formula	space group	system	method	remark	work function [eV]
TiTaSi	-	(100) film, film thickness ~11 Å, plane indexed on the ordered lattice, Hf replacing the outermost Ti atoms	MS0	-	4.0
LaAgInGa	F-43m	(110) surface, 12.6 Å thick film	LDA	-	4.1
Nb2WS4Se2	-	sheet	vdW-DF3-opt2	doubtful	6.2
IrPtGe4	-	(110) film, with a thickness of about 8 Å	TM	-	4.8
ZrAg4	Immm	(001) surface, 21.8 Å thick film	r²SCAN	-	3.4
RuSn	Pm-3m	(110) surface, 4.5 Å film	optB88-vdW	-	4.9
CoPd2	Immm	(001) surface, 8.1 Å thick film	PBEsol+SOC	-	4.7
Ti2FeAl3	P6_3/mmc	(10-10) surface, 13.1 Å thick film	LDA	doubtful	3.8